Simulation summary

NbPtS4, nanosheet, biaxial strain ε∥ = +2.4% / vdW-DF-C09 / computed band gap 0.00 eV
NbNCl in Pmn21 / DFT-LDA / density of states within about 0.2 eV of the Fermi energy 0.390 states/eV per atom
HfNb3Si4 in Pmm2, orthorhombic / PET-OMAD-S (machine-learned potential) (remark: without LO-TO splitting) / ω_max(Γ) 422 cm-1
RuFeCTe in Pmn21, orthorhombic / revPBE / density of states within about 0.2 eV of the Fermi energy 0.722 states/eV per atom / maximum local spin moment 1.822 Bohr magnetons